Within r²SCAN+rVV10, the reaction Ru(CO)3(tmm·H)* + H2 → RuH(CO)3* + tmm·H2 on OH-terminated a-SiO2 (4.1 groups/nm²) following O–H* + Ru(tmm)(CO)3(g) → O–Ru(CO)3(tmm·H)* (1.45 nm² supercell) (remark: not checked against measurements; one patch of a glass that a learned potential made; the slab has a lower form) is found to have an activation barrier relative to the adsorbed state of 1.18 eV, an apparent activation energy relative to the separated reactants of 1.09 eV, a reaction energy with the products still adsorbed, referenced to the separated reactants of 0.34 eV, a ΔE_rxn (separated reactants → separated products) of 0.86 eV, a ΔEr for non-interacting reactants going to non-interacting products, with the surface annealed of 0.31 eV and a desorption energy of the gaseous by-product of 0.53 eV.
Within LAK, primitive tetragonal Rh4LuB4 (crystal structure from r2SCAN) is found to have a mean Fermi velocity vF of 4.05 ×10⁵ m/s.
polar orthorhombic (Pca21) ZrO2 with Al on 6.25% of the cation sites and compensating vacancies on 1.56% of the O sites ((001) film at +1% biaxial strain, one quasi-random Zr30Al2O63 cell, uniform polarization reversal with oxygen crossing the cation planes, through Pbcm) was studied in HSE06 on r²SCAN+rVV10 geometries (remark: not checked against measurements), where its polarization switching barrier equals 179.8 meV per formula unit.
Within HSE06-D3(BJ)//r²SCAN+rVV10, the reaction Al* + F* + HCOOH(g) → Al(HCOO)* + HF(g) at a top Al atom (originally bonded to 3 O and 3 F) on (0001) surface of fluorinated α-Al2O3, 15.3 F atoms/nm² (1.37 nm² surface cell) (remark: not checked against measurements) is found to have a ligand-uptake reaction energy of 0.54 eV.